{"formula": "Na4AuI2Cl", "sg": "P2/m", "xc": "r2SCAN", "average bond length from I to its 6 closest atoms [Å]": 3.169}
{"formula": "AuRb2Cs2IBr2", "sg": "Cmmm", "xc": "r2SCAN", "average bond length from I to its 6 closest atoms [Å]": 3.717}
{"formula": "GaNa4I5", "sg": "C2/m", "xc": "r2SCAN", "average bond length from I to its 6 closest atoms [Å]": 3.251}